Computed values

Calculations on La4N2S3 in C2/c (+3% [010] uniaxial strain) with GGA-PBEsol yield a wavenumber of the lowest-lying optical phonon at the Brillouin zone centre (negative if imaginary) of 73.43 cm-1, an average ε_∞ of 7.269 and a zero-frequency electronic refractive index (directional average) of 2.696.